DFT results

We ran MACE-MPA-0 (machine-learned potential) on Cr replacing Fe (Cr(Fe)) (site 2 of 4) in Fe13Ge3 (space group Pm-3m, cubic) (sublattice concentration 1/26) and found that its substitution energy E_sub is 0.33 eV.
We ran vdW-DF2 on a neutral Ir vacancy (V(Ir)) in IrInO4 (space group P2/c, monoclinic) (simulation box of 24 atoms) and found that its electronic density of states near the Fermi level (within about 0.4 eV) is 0.690 states/eV per atom.
We ran HSE06 on As replacing S (As(S)) (site 3 of 3) in ordered PbS0.75Se0.25 (space group Cmmm, orthorhombic) (sublattice concentration 1/12) and found that its computed widest DOS gap near the Fermi level EF is 0.538 eV and its computed energy separation between the highest filled and lowest empty states is 0.000 eV.
When a (100)-oriented FePd3Cu surface (space group Cmcm, orthorhombic) (7.8 Å thick) is calculated with r²SCAN, the mean nearest-neighbour distance is 2.549 Å, the geometric slab thickness excluding atomic radii is 5.905 Å and the closest atom–atom distance is 2.509 Å.
When Pd replacing Cu (Pd(Cu)) in Au2CuSn3 (space group P21/m, monoclinic) (sublattice concentration 1/4) is calculated with PBEsol, the a is 4.219 Å, the b-axis length is 5.446 Å, the c is 11.32 Å, the average distance from the dopant site to its 8 nearest neighbors is 2.737 Å and the lattice volume change on a per-atom basis is 0.291 %.
We ran r²SCAN on chalcopyrite cadmium silicon diarsenide (space group I-42d, tetragonal) and found that its atomic volume is 24.0 A^3/atom.
We ran r²SCAN on Y replacing vanadium (Y(V)) (12-fold site) in V3B2 (space group P4/mbm, tetragonal) (sublattice concentration 1/18) (remark: doubtful: it includes the strain energy of another functional's geometry) and found that its substitution energy E_sub is 5.14 eV.
We ran HISS on Er replacing Hf (Er(Hf)) in CdI2-type hafnium(IV) sulfide (sublattice concentration 1/9) and found that its computed energy separation between the highest filled and lowest empty states is 0.000 eV.